First-principles data

Within DFT-r2SCAN, Ti2TaW5 (C2/m) is found to have a lowest q = 0 optical phonon frequency ν_opt (minus sign if imaginary) of 132.3 cm⁻¹.
Mn₄STe₃ (R3m, No. 160) was studied in PET-OMat-S (machine-learned potential) (remark: not the ground state), where its lowest q = 0 optical phonon frequency ν_opt (minus sign if imaginary) equals 20.97 cm⁻¹.
Within DFT-PBEsol, NbOsBi (F4̄3m, No. 216) is found to have a lowest q = 0 optical phonon frequency ν_opt (minus sign if imaginary) of 161.2 cm⁻¹ and a Δn (ne − no) of 0.000.
Within DFT-PBEsol, Hg₇S₅Se₂ (R3m, No. 160) is found to have a lowest q = 0 optical phonon frequency ν_opt (minus sign if imaginary) of 14.75 cm⁻¹, a mean phonon thermal conductivity κph at a temperature of 300 K of 0.837 W/mK, an in-plane (⊥ c) lattice thermal conductivity at 300 K of 0.801 W/mK and an average κL at 300 K (isotopically pure) of 0.839 W/mK.
Within DFT-r2SCAN, InB3Sb4 (Cm) is found to have a lowest q = 0 optical phonon frequency ν_opt (minus sign if imaginary) of 26.55 cm⁻¹.
Ga₅AsSb₄ (Imm2, No. 44) was studied in DFT-PBEsol, where its lowest q = 0 optical phonon frequency ν_opt (minus sign if imaginary) equals 47.65 cm⁻¹, its mean phonon thermal conductivity κph at a temperature of 300 K equals 16.77 W/mK and its average κL at 300 K (isotopically pure) equals 17.01 W/mK.
Zr₃S₄Te₂ (P3m1, No. 156) (-1% biaxial strain in the (0001) plane) was studied in r2SCAN+D3(BJ), where its lowest q = 0 optical phonon frequency ν_opt (minus sign if imaginary) equals 20.72 cm⁻¹.
Within DFT-r2SCAN, MoGeO₂ (C2/m, No. 12) is found to have a lowest q = 0 optical phonon frequency ν_opt (minus sign if imaginary) of 81.41 cm⁻¹.
Within WC, antifluorite dimagnesium germanide (Fm3̄m, No. 225) is found to have a lowest q = 0 optical phonon frequency ν_opt (minus sign if imaginary) of 212.8 cm⁻¹.
MgGa2S2Te2 (C2) was studied in DFT-HSE06, where its lowest q = 0 optical phonon frequency ν_opt (minus sign if imaginary) equals 65.34 cm⁻¹.
Ga2BiAs (P-4m2) was studied in DFT-PBEsol, where its lowest q = 0 optical phonon frequency ν_opt (minus sign if imaginary) equals 42.84 cm⁻¹, its mean phonon thermal conductivity κph at a temperature of 300 K equals 10.09 W/mK, its in-plane (⊥ c) lattice thermal conductivity at 300 K equals 10.80 W/mK, its lattice thermal conductivity in the c direction at 300 K equals 8.671 W/mK and its average κL at 300 K (isotopically pure) equals 10.17 W/mK.
ZrRh₃ (Pm3̄m, No. 221) (on the lattice of TiRh3) was studied in vdW-DF3-opt2, where its lowest q = 0 optical phonon frequency ν_opt (minus sign if imaginary) equals 186.7 cm⁻¹.